Computed values

* orthorhombic Ni$_{4}$V$_{2}$Ge$_{5}$ (Ibam), -1% uniaxial strain parallel to [100]: r2SCAN distance from Ge to its farthest first-shell neighbor 2.656 Å, average strain perpendicular to the loading direction 0.298 %
* SnSi3C2Ge2 (Cm), at 6 GPa: r2SCAN distance from Ge to its farthest first-shell neighbor 2.676 Å, ΔV/V$_{0}$ -5.168 %